crystal & system & method & remark & segregation energy from its most stable site in bulk Cu (negative if bound) [eV] \\
\hline
asymmetric CSL boundary of fcc Cu with an H interstitial, Σ75, 52.2°, (3 4̄ 0)/(2 1̄1 10) & site at rank 18 of 151 in descending stability according to a machine-learned interatomic potential, solute atoms per area 1.04 nm⁻² & RPBE & not checked against measurements; may depend on the cell's size & -0.11 \\